DFT results

In2Mg3Se6 [R3, no. 146]; PBEsol+D3; heat of formation: -0.9 eV per atom
Ba2CrNbS6 [Fm-3m, no. 225]; rev-vdW-DF2 (remark: not the ground state); near-Fermi-level density of states (DOS, window half-width ≈ 0.4 eV): 0.389 states/eV per atom; electron spin polarization in an energy window around EF: 30.85 %; largest atomic spin magnetic moment: 2.613 Bohr magnetons
ordered Rb0.5Li0.5Br [P4/nmm, no. 129]; PBEsol; heat of formation: -1.8 eV per atom
CsKSe [P4/nmm, no. 129]; LDA; calculated Eg^dir: 1.733 eV
CdHgSe3Zn [Cm, no. 8]; HSE06; calculated bandgap energy: 1.1 eV
SrCa2MgO4 [Cmmm]; HLE16; hole conductivity effective mass (directional harmonic mean): 1.139 m_0
Cs2F6NaZn [Fm-3m, no. 225]; WC (remark: doubtful: the average over energy may be far from the value at the Fermi level itself, and can even change the other way); near-Fermi-level density of states (DOS, window half-width ≈ 0.2 eV): 0.957 states/eV per atom
GeInSbSe [P3m1, no. 156]; rVV10; heat of formation: -0.2 eV per atom
AlFeGe [P4/nmm, no. 129]; vdW-DF3-opt1; volume per atom: 14 A^3/atom
Al2As2Ga2PSb [P1, no. 1]; HSE06; mean separation ⟨d⟩ between aluminum and its 4 closest neighbors: 2.489 angstrom
Ba2LaO6Ru [R-3, no. 148], +0.75% biaxial strain in the (0001) plane; HSE06 (remark: not the ground state); lowest q = 0 optical phonon frequency ν_opt (minus sign if imaginary): 56.37 cm⁻¹
Mg2PdSc [F-43m, no. 216]; r2SCAN; heat of formation: -0.4 eV per atom
ordered Si1.5Ge1.5N4 [Cc, no. 9]; r2SCAN; heat of formation: -0.7 eV per atom
foordite tin niobate, -2.4% uniaxial strain along [100]; PBEsol; lowest q = 0 optical phonon frequency ν_opt (minus sign if imaginary): 65.50 cm⁻¹; ε∞ (isotropic average): 7.019; long-wavelength index of refraction (isotropic average): 2.649
osmium disilicide [Fm-3m, no. 225]; MACE-MPA-0 (machine-learned potential); heat of formation: -0.2 eV per atom [lab value: OsSi2 (Cmce): formation enthalpy = -24.6 kcal/mol (298 K)]
aluminum orthoniobate [Pnc2, no. 30], +0.8% uniaxial strain along [100]; vdW-DF-cx; volume per atom: 10 A^3/atom